{"compound": "hydroxyl-covered monoclinic HfO2(-111) with OH densities of 2.3 nm⁻² (terminal) and 2.3 nm⁻² (bridging)", "system": "C atom (bonded to H and C, and to Hf of the surface) of intact adsorbed C2H2, adsorption density 0.76 nm⁻²", "method": "r²SCAN+rVV10", "remark": "a bond of the surface opens", "bond length C-H [Å]": 1.09, "bond length C-C [Å]": 1.33, "bond length C-Hf (to the surface) [Å]": 2.27, "height above the adsorbate-free surface's top heavy atom [Å]": 0.4}
{"compound": "amorphous In-Ga-Zn oxide (In:Ga:Zn = 2:3:1)", "system": "Ga atom (bonded to 4 O at 1.84 to 1.87 Å) (the lower in coupling of 2 such), defect-free, quenched sample 5", "method": "HSE06 on r²SCAN geometries", "remark": "such values missed their lab check; a learned potential made the glass", "quadrupole coupling C_Q of ⁷¹Ga [MHz]": -12.8}
{"compound": "α-cristobalite SiO2(101) at a surface fluorine density of 4.9 nm⁻²", "system": "ligand transfer F* + SnCl2 → Cl* + SnFCl, which hands Cl to a top Si atom (originally bonded to 3 O and 1 F), lateral cell area of 1.63 nm²", "method": "rev-vdW-DF2//r²SCAN+rVV10", "remark": "r2SCAN+rVV10 missed its lab check on barriers; a lower path may exist", "activation barrier (from the adsorbed state) [eV]": 1.20, "transition-state energy (relative to the separated reactants) [eV]": 0.77, "reverse barrier (from the adsorbed products) [eV]": 0.48, "overall barrier (largest rise from any state to a later one, desorption included) [eV]": 1.20}
{"compound": "the reaction cyclo[CH(SiI2)CHCHCHCH]* → cyclo[CH(SiI)CHCHCHCH]* + I* on Co/Si-terminated CoSi2(110)", "method": "harmonic transition-state theory on optB88-vdW//rev-vdW-DF2", "remark": "the same calculation in rev-vdW-DF2 missed its lab check on barriers; no saddle, as the path falls straight to the products", "log10 of the backward rate constant in s⁻¹ (300 °C, per site at unit coverages)": 12.3}
{"compound": "thermal atomic layer deposition of Ru on Ru(10-11) using CpRu(CO)2Et and O3", "system": "doses: 10 Pa for 2 s then 100 Pa for 10 s, with 5 s purges", "method": "a mean-field microkinetic model on r²SCAN+rVV10//rev-vdW-DF2 (worse than guessing on published processes)", "remark": "this model missed its lab check; the model has no sink for the precursor's carbon, so any that stays limits growth; saturation is unsure, as dense layers rebuild the surface; self-limited growth, with solid RuO2 favoured", "net Ru growth per cycle (200 °C) [atoms/nm²]": 1.4}
{"compound": "Hf in place of one Mo atom 1.4 Å below the Mo(100) surface", "method": "rev-vdW-DF2", "remark": "run without spin, though it may be magnetic", "height of Hf above the clean surface's top atoms [Å]": -1.32, "displacement of Hf from the lattice site [Å]": 0.12, "distance from Hf to the nearest Mo [Å]": 2.74, "Bader charge of Hf [e]": 0.99, "largest displacement of a host atom [Å]": 0.40}
{"compound": "zinc blende boron nitride", "system": "Al(B), electrically neutral", "method": "HSE06 (partly with r²SCAN force constants) + T-matrix", "remark": "not checked against measurements", "lowest resonant phonon-scattering frequency (sharp or broad, from the scattering phase shifts) [THz]": 11}
{"compound": "amorphous indium gallium zinc oxide with an atomic ratio of In:Ga:Zn = 3:2:1", "system": "In atom (bonded to 5 O at 2.07 to 2.32 Å), defect-free, melt-quenched sample 6", "method": "HSE06 on r²SCAN geometries", "remark": "such values missed their lab check, which had only other elements; a learned potential made the glass", "quadrupole coupling C_Q of ¹¹⁵In [MHz]": 280}
{"compound": "gaseous AsClBr2", "system": "name: dibromochloroarsine", "method": "binary-encounter-Bethe (BEB) theory on G0W0 levels//ωB97X-D3(BJ)", "remark": "not checked against measurements", "electron energy at the peak of the ionization cross section [eV]": 62}
{"compound": "second intermediate of Si–N bond hydrolysis assisted by NH3 in Si(CH3)(NH2)2–NHSiH3 (SiCN cluster model) in aqueous solution", "system": "3 further explicit waters, etchant at 1 mol/L, associative path; at this point: adduct", "method": "ωB97M-V/SMD//B3LYP-D4", "Si-N Wiberg bond order (bond to the leaving group)": 0.75, "intrinsic atomic orbital charge on the central Si [e]": 1.66, "intrinsic atomic orbital charge on the leaving N [e]": -1.17, "Si-O Wiberg bond order (new bond)": 0.55}
{"compound": "indium phosphide", "space_group": "No. 186", "system": "wurtzite phase, under uniaxial tensile stress in the [2-1-10] direction", "method": "r²SCAN", "volume change (at 28.1% tensile strain) [%]": 0.7}
{"compound": "gas-phase abstraction Co(EtCp)2 + CH3 → Co(cyclo[C(CH2CH2)CHCHCHCH])(EtCp) + CH4", "method": "PW6B95-D3(BJ)//ωB97X-D3(BJ)", "remark": "the same calculation in ωB97M-V missed its lab check on transition metals' reaction enthalpies; a species has a lower, rearranged form", "reaction enthalpy at 298 K [kJ/mol]": -20.3}
{"compound": "ZB gallium arsenide", "system": "B(Ga)–v(Ga) center, charge -2, spin 1/2, about Cs symmetry, nucleus: Ga with 4 As at 2.45 to 2.49 Å, 6.1 Å from the atom with the most spin, mean of 2 alike", "method": "DD-PBE0 on HSE06 geometries", "net spin on the atom (in its Voronoi cell) [electrons]": 0.018}
{"compound": "fourth intermediate in the aqueous cleavage of the Si-Si bond of SiH2(NH2)-SiH3 (a cluster model of silicon-rich nitride) by F⁻", "system": "3 further explicit waters, etchant at 1 mol/L, associative path; at this point: with the bond broken and a new group on the center", "method": "ωB97M-V/SMD//B3LYP-D4", "intrinsic atomic orbital charge on the central Si [e]": 1.39, "intrinsic atomic orbital charge on the leaving Si [e]": -0.31}
{"compound": "CH3CH2CH2CH3 on the Al/Cu-terminated η2-CuAl(001) surface, with a the longest and b the shortest cell axis", "method": "detailed balance with unit sticking on rev-vdW-DF2", "remark": "this method missed its lab check on binding energies", "log10 of the desorption rate constant in s⁻¹ (200 °C)": 11.5, "log10 of the desorption rate constant in s⁻¹ (300 °C)": 12.1, "log10 of the desorption rate constant in s⁻¹ (400 °C)": 12.5}
{"compound": "diffusion of the pair of substitutional As and a vacancy on Si sites along the coincidence interface of tetragonal WSi2(110) with Ti-terminated TiN(111)", "system": "4:9 lattice match, 0.2° rotation, strains of 1.2% and 0.4% in TiN", "method": "r²SCAN", "remark": "this method missed its lab check; an idealized interface", "segregation energy from the same defect in bulk WSi2 (negative if bound) [eV]": -1.05}